[GGA-PBEsol] hydroxyl-terminated α-Al2O3(0001) (15.3 μ-OH/nm²), band of the bend of OH bonded to two Al (the higher in wavenumber of 2 such; 5 modes per cell) at the reacting site before the step O-H* + Ru(EtCp)2 → O-Ru(EtCp)* + EtCpH, 1.4 nm² cell (remark: not checked against measurements): infrared intensity I⊥ (per cell, field perpendicular to the surface plane) = 51 km/mol
[rev-vdW-DF2] clean adatom-bearing Si(111)-2×2, band of the Si-H stretch of SiH bonded to three Si (one mode per cell) at the reacting site after the step SiH2Cl2(g) → SiHCl2* + H* (at an adatom and the nearest rest atom (bare Si and bare Si)), 1.5 nm² cell (remark: not checked against measurements; the product may have lower forms): infrared intensity I⊥ (per cell, field perpendicular to the surface plane) = 5.1 km/mol
[r2SCAN+rVV10] hydroxylated (101) face of α-cristobalite SiO2 with 4.9 OH nm⁻² present as single silanols, band of the O-H stretch of weakly hydrogen-bonded OH bonded to Si (the 2nd highest in wavenumber of 3 such; one mode per cell) at the reacting site after the step Hf-O-H* + TiCl4 → Hf-O-TiCl3* + HCl (earlier: HfCl4 binds at O-H and loses Cl as HCl, then H2O replaces the grafted group's Cl with OH, releasing HCl (three times)), 1.6 nm² cell (remark: not checked against measurements; the product may have lower forms): infrared intensity I⊥ (per cell, field perpendicular to the surface plane) = 110 km/mol
[r2SCAN+rVV10] H-terminated Ge(100)-(2×1) (one H per dimer atom), band of the rock of CH2 bonded to C and N (mixed with the rock of CH3 bonded to C; one mode per cell) at the reacting site after the step Ge-H* + Hf(NEtMe)4 → Ge-NEtMe* + HfH(NEtMe)3, 1.3 nm² cell (remark: not checked against measurements; the product may have lower forms): infrared intensity I⊥ (per cell, field perpendicular to the surface plane) = 1.2 km/mol
[GGA-PBEsol] β-Si3N4(0001) functionalized with NH2 at 6.0/nm² and NH at 6.0/nm², band of the rock of NH2 bonded to Si (4 modes per cell) at the reacting site before the step Ru(chd)(CO)3 → Ru(chd)(CO)2* + CO (chd = 1,3-cyclohexadiene), 1.5 nm² cell (remark: not checked against measurements; less sure, as it couples to atoms that were held): infrared intensity I⊥ (per cell, field perpendicular to the surface plane) = 3.2 km/mol
[GGA-PBEsol] (0001)-oriented hexagonal La2O3 with a hydroxylated surface (OH coverage: 10.0 nm⁻²), band of the O-H stretch of weakly hydrogen-bonded OH bonded to three La (the lower in wavenumber of 2 such; one mode per cell) at the reacting site after the step O-H* + HfCl4 → O-HfCl3* + HCl, 1.2 nm² cell (remark: not checked against measurements; one of several forms of this termination; the product may have lower forms): infrared intensity I⊥ (per cell, field perpendicular to the surface plane) = 38 km/mol
[rev-vdW-DF2] (OH + H)/AlN(10-10) at full coverage (one OH atop each surface Al, one H atop each surface N), band of the C-H stretch of CH3 bonded to N (mixed with the antisymmetric C-H stretch of CH3 bonded to N; the 2nd highest in wavenumber of 3 such; one mode per cell) at the reacting site after the step O-H* + Hf(NMe2)4 → O-Hf(NMe2)3* + HNMe2, 0.9 nm² cell (remark: not checked against measurements; the product may have lower forms): infrared intensity I⊥ (per cell, field perpendicular to the surface plane) = 46 km/mol
[GGA-PBEsol] InGaZnO4 (amorphous, surface OH: 6.9 nm⁻²), band of the rock of CH3 bonded to Si (the higher in wavenumber of 2 such; 2 modes per cell) at the reacting site after the step O-H* + O-SiMe2(NMe2)* → (O)2SiMe2* + HNMe2 (earlier: SiMe2(NMe2)2 binds at O-H and loses NMe2 as HNMe2), 1.2 nm² cell (remark: not checked against measurements; one small patch, and a learned potential made the glass; the product may have lower forms): infrared intensity I⊥ (per cell, field perpendicular to the surface plane) = 3.5 km/mol
[rev-vdW-DF2] bare GaAs(110), band of the symmetric Si-C stretch of CH3 bonded to Si (one mode per cell) at the reacting site after the step SiMe3(NMe2) → SiMe3* + NMe2*, 1.4 nm² cell (remark: not checked against measurements; the product may have lower forms): infrared intensity I⊥ (per cell, field perpendicular to the surface plane) = 4.0 km/mol